First-principles data

## hexagonal TiWHfC (P-6m2)
r2SCAN results
E$_{form}$: -0.3 eV per atom

## Cu (copper), -1.6% biaxial strain in the (001) plane
r2SCAN results
ρλ perpendicular to the c-axis: 6.554 10⁻¹⁶ Ω m²
c-axis resistivity–mean free path product: 6.432 10⁻¹⁶ Ω m²
strain energy E$_s$: 2.568 meV atom⁻¹
mean biaxial stress (tension positive): -2.598 GPa

## cubic La$_3$LuS$_4$ (Pm-3m)
PBEsol results
ρ: 6.447 g/cm^3
average nearest-neighbor distance: 2.851 Å
lattice constant a: 5.702 Å
mean La–neighbor distance (6 nearest neighbors): 2.851 Å
mean Lu–neighbor distance (6 nearest neighbors): 2.851 Å

## rhombohedral Li$_3$Zn$_2$ (R-3m)
PBEsol results
ab-plane electron-phonon resistivity at room temperature: 11.19 μΩ cm
phonon-induced electrical resistivity in the c direction at room temperature: 26.45 μΩ cm
electron-phonon coupling constant λ: 0.505
mean free path of electrons at room temperature: 7.839 nm

## hexagonal SiSn (P-6m2)
PBE0 results
computed smallest direct gap: 1.379 eV

## hexagonal TiS (titanium monosulfide) (P-6m2)
GFN1-xTB (tight binding) results
computed E$_{gap}$: 0.0 eV

## trigonal AuAg$_2$Cd (P-3m1), on the lattice of AuAg2In
PBEsol results
ρ(300 K): 6 μΩ cm

## hexagonal LaPd$_2$ (P6/mmm)
LDA (VWN) results
density of states within about 0.2 eV of the Fermi energy: 0.623 states/eV per atom
mean magnitude of the group velocity on the Fermi surface: 4.164 10⁵ m/s